Simulation summary

With rev-vdW-DF2//r2SCAN+rVV10, we obtain for the reaction PH3(g) → PH2* + H* (dissociative adsorption) at the two atoms of one dimer (bare Si and bare Si) on clean Si(001)-(2×1) with one subsurface P atom just below the reaction site (2.36 nm² cell) (remark: r2SCAN+rVV10 missed its lab check on barriers) a transition-state energy (relative to the separated reactants) of -0.42 eV and a reverse barrier of 1.74 eV. With ωB97M-V/C-PCM//B3LYP-D4, we obtain for Si-H bond cleavage in Si(SiH3)(SnH3)(OH)-H (SiGeSn cluster model) by aqueous OH⁻ (3 further explicit waters, etchant at 1 mol/L, associative path) (remark: this method missed its lab check; the change with temperature is unreliable) a log10 of the Eyring rate per bond in s⁻¹ (80 °C, 1 mol/L of etchant) of 5.7. Calculations on the gas-phase electron-impact dissociative ionization InCl2(NiPr2) + e⁻ → NiPr2⁺ (rearranged) + InCl2 + 2e⁻ with r2SCAN-D4//ωB97X-D3(BJ) (remark: not checked against measurements) yield a thermochemical threshold energy at 0 K of 7.40 eV. Calculations on H_i near the Si3N4/Al0.25Ga0.75N interfaces (polar faces of Al0.25Ga0.75N) (5.4 Å into the amorphous Si3N4 from interface 2, the N face, (000-1), of Al0.25Ga0.75N against Si3N4, bonded to 1 N at charge +1, bonded to 1 Si at charge -1) with TASK (remark: one site in one model; shallow levels aren't counted) yield a stable charge with the Fermi level at the VBM of Al0.25Ga0.75N of 1 e and a stable charge with the Fermi level at the CBM of Al0.25Ga0.75N of -1 e. Calculations on the reaction Mo((CH3)3CN)2(N(CH3)2)2* → Mo((CH3)3CN)2(CH3NCH2)(N(CH3)2)* + H* on Mo(110) precovered with 3.4 N(CH3)2 per nm² (1.75 nm² cell) with r2SCAN+rVV10//rev-vdW-DF2 (remark: the same calculation in rev-vdW-DF2 missed its lab check on clean surfaces' barriers; the layer rearranges into a higher form than its reference, and a lower one may exist) yield an activation barrier from the adsorbed reactant of 0.49 eV and an energy of the transition state relative to the gas-phase reactant of -0.20 eV. Calculations on hexagonal 2H-MoSe2 (P63/mmc) with Mo sites 2% occupied by V (3.2×10²⁰ dopants/cm³) (bulk layered crystal, periodic array of neutral dopants, at the undoped r2SCAN+rVV10 lattice, no spin-orbit coupling) with r2SCAN on r2SCAN+rVV10 geometries (remark: not checked against measurements) yield a Fermi level below the valence band edge of 0.154 eV and a Fermi level below the conduction band edge of 1.126 eV. Calculations on an O atom (bonded to 2 In and 1 Zn; to 1 In and 2 Zn without the defect; 2.29 Å from the defect) at an O vacancy holding one H (charge +1; as H on metal; the missing O was bonded to 3 In and 1 Zn; nearest metals In at 1.9 Å, Zn at 2.0 Å, In at 2.5 Å, In at 3.1 Å and Zn at 3.5 Å) in amorphous phase of In-Ga-Zn-O with 4:2:3 cation stoichiometry with r²SCAN (remark: such values missed their lab check; a learned potential made the glass) yield a quadrupole coupling C_Q of ¹⁷O of 4.83 MHz and a field-gradient asymmetry η of 0.56. With r2SCAN+rVV10 on r2SCAN geometries, we obtain for an extra magnesium atom in phosphosilicate glass with a 1:8 P-to-Si ratio (charge +1, Fermi level at mid-gap, mean over cells' lowest sites) (remark: not checked against measurements; the glass is a bond-switching model; an electronic state is unsure) a solution energy (against bulk Mg) of -0.46 eV and a solution energy (against a free Mg atom) of -2.27 eV. With ωB97M-V/SMD//B3LYP-D4, we obtain for the second transition state in the aqueous cleavage of the Si-O bond of Si(OH)F2-OSiH3 (a cluster model of SiO2) by HF with acetic acid (3 further explicit waters, etchant at 1 mol/L, its parts already together, associative path; at this point: H transfer) a Si-O Wiberg bond order (bond to the leaving group) of 0.45, an intrinsic atomic orbital charge on the central Si of 2.01 e and an intrinsic atomic orbital charge on the leaving O of -0.91 e. Calculations on the gas-phase reaction Sc(thd)3 → Sc(thd)2 + thd (thd: 2,2,6,6-tetramethyl-3,5-heptanedionato) with a collision-limit estimate on ωB97M-V//PBE0-D3(BJ) (remark: not checked against measurements; the functionals disagree widely) yield a log10 of an upper bound on the high-pressure rate constant in s⁻¹ (200 °C) of -36.6, a log10 of an upper bound on the high-pressure rate constant in s⁻¹ (300 °C) of -26.3 and a log10 of an upper bound on the high-pressure rate constant in s⁻¹ (400 °C) of -19.1. Calculations on gaseous InCl2(dmp) (name: dichloro(3-dimethylaminopropyl)indium) with ωB97M-V//ωB97X-D3(BJ) yield a In 5s share of the extra electron's orbital in the relaxed anion of 32 %, a In 5p share of the extra electron's orbital in the relaxed anion of 30 %, a Cl 3p share of the extra electron's orbital in the relaxed anion of 15 %, a C 2p share of the extra electron's orbital in the relaxed anion of 10 %, a share of the extra electron's orbital in the relaxed anion that lies outside the free atoms' occupied shells of 7 % and a root-mean-square radius of the extra electron's orbital in the relaxed anion of 2.2 Å. With LAK on r2SCAN geometries, we obtain for an In atom (bonded to 6 O at 2.17 to 2.49 Å) in amorphous In-Ga-Zn oxide (In:Ga:Zn = 5:1:3) (defect-free, quenched sample 2) (remark: such values missed their lab check, which had only other elements; a learned potential made the glass) a quadrupole coupling C_Q of ¹¹⁵In of 205 MHz.